DFT-PBEsol gives Mg2Sn3O5 (R3m) a density of states within about 0.2 eV of the Fermi energy of 0.111 states/eV per atom.